Simulation summary

rev-vdW-DF2 run on subsurface interstitial F under the Mo(111) surface, the most weakly bound atom of an adsorbed layer of 9.7 F atoms/nm² (5 per cell), with the others left on the surface, most stable site 2.15 to 4.3 Å deep (remark: this method missed its lab check on pure metals; metastable, as a structure with another adatom moved lies lower) finished: ΔE vs. F(ads) = 4.93 eV
r2SCAN+rVV10 on rescaled rev-vdW-DF2 geometries run on subsurface F_i in WSi2(112) (tetragonal, Si termination), F coverage 4.8 atoms/nm² (4 per cell), most weakly bound atom at its most stable site 2.15–4.3 Å below the surface, the rest staying adsorbed (remark: the same calculation in rev-vdW-DF2 missed its lab check on pure metals; metastable, as a structure with a displaced host atom lies lower) finished: ΔE vs. F(ads) = 6.24 eV
RPBE on rescaled rev-vdW-DF2 geometries run on interstitial F in the subsurface of Al-terminated RuAl(100), fluorine overlayer of 9.8 atoms/nm² (7 per cell), most loosely bound atom at its most stable interstitial site within a depth of 2.15 Å, others left adsorbed (remark: the same calculation in rev-vdW-DF2 missed its lab check on pure metals) finished: ΔE vs. F(ads) = 2.65 eV
rev-vdW-DF2 run on interstitial F in the subsurface of Sc-terminated ScSi(010), axes c < a < b, the most weakly bound atom of an adsorbed layer of 5.2 F atoms/nm² (3 per cell), with the others left on the surface, most stable site 2.15 to 4.3 Å deep (remark: this method missed its lab check on pure metals) finished: ΔE vs. F(ads) = 1.20 eV
rev-vdW-DF2 run on F occupying an interstitial site under the Al-terminated (110) surface of gamma-TiAl, indices of the four-atom cell, the most weakly bound atom of an adsorbed layer of 10.2 F atoms/nm² (7 per cell), with the others left on the surface, most stable site 2.15 to 5 Å deep (remark: this method missed its lab check on pure metals) finished: ΔE vs. F(ads) = 2.52 eV
BEEF-vdW on rescaled rev-vdW-DF2 geometries run on Co/Si-terminated CoSi(100) with F in a subsurface interstitial position, F in its lowest-energy position at 2.15–4.3 Å depth, 1.3 atoms nm⁻² (remark: the same calculation in rev-vdW-DF2 missed its lab check on pure metals) finished: ΔE vs. F(ads) = 5.91 eV
BEEF-vdW on rescaled rev-vdW-DF2 geometries run on Si/Ti-terminated C54-TiSi2(131) slab with F in a subsurface interstitial position, axes a < b < c, the most weakly bound atom of an adsorbed layer of 5.4 F atoms/nm² (4 per cell), with the others left on the surface, most stable site 2.15 to 4.3 Å deep (remark: the same calculation in rev-vdW-DF2 missed its lab check on pure metals; metastable, as a structure with a displaced host atom lies lower) finished: ΔE vs. F(ads) = 3.25 eV